{"formula": "BaIrO3", "sg": "C2/c", "case": "Sc substituting for Ba (10-fold site), 1 in 6", "xc": "r2SCAN meta-GGA", "substitution energy [eV]": -0.2}
{"formula": "cubic magnesium yttrium nitride MgY₃N", "sg": "Pm3̄m, no. 221", "case": "neutral Mg antisite on the Y site (Mg(Y)), 40-atom cell", "xc": "r2SCAN meta-GGA", "density of states within about 0.4 eV of the Fermi level [states/eV per atom]": 0.721}
{"formula": "hexagonal titanium zinc nitride Ti₂ZnN", "sg": "P6₃/mmc, no. 194", "case": "Ru-for-Zn substitution (Ru(Zn)), 1 in 8", "xc": "r²SCAN+SOC", "remark": "doubtful: it includes the strain energy of another functional's geometry", "substitution energy [eV]": 0.3}
{"formula": "monoclinic calcium yttrium silver sulfide CaYAgS₃", "sg": "P2₁/m, no. 11", "xc": "DFT (PBEsol)", "calculated smallest direct gap [eV]": 0.832}
{"formula": "tetragonal Ta₃Ru intermetallic", "sg": "P4/mmm, no. 123", "xc": "mBEEF", "reflectance at 589 nm [%]": 56.57, "refractive index at 589 nm": 3.464, "extinction coefficient at 589 nm": 3.461, "refractive index at 193 nm": 1.551, "extinction coefficient at 193 nm": 3.096}
{"formula": "PtAg₃ intermetallic", "case": "(010)-oriented slab, about 8 Å thick ({110} on the underlying cubic axes), with Au for the outermost Ag", "xc": "BEEF-vdW", "density of states within about 0.2 eV of the Fermi level [states/eV per atom]": 0.294}
{"formula": "monoclinic hafnium molybdenum antimonide HfMoSb₄", "sg": "Cm, no. 8", "case": "Bi-for-Sb substitution (Bi(Sb)) (next to 3 Hf and 2 Mo), 1 in 32", "xc": "HSE06 hybrid DFT", "substitution energy [eV]": 0.6}
{"formula": "Pd20Te7", "sg": "R-3", "xc": "AM05", "density of states within about 0.4 eV of the Fermi level [states/eV per atom]": 0.438}